Computed values

Q: What does r²SCAN on r²SCAN+rVV10 geometries give for a surface Ru atom (bonded to O and 9 Ru, and to Se of the adsorbate; 1.1 Å below the adsorbate-free surface's top heavy atom; one of 2 alike) beside reacted H2Se (split into HSe (on Ru) and H (on Ru)) on Ru(0001), with a quarter layer of O in hcp hollows (2×2) (coverage 0.99 per nm²) (remark: other products may be lower)?
A: The ground-state Bader charge of Ru is 0.24 e and the q_Bader(Ru) with the core hole (hole charge included) is -0.07 e.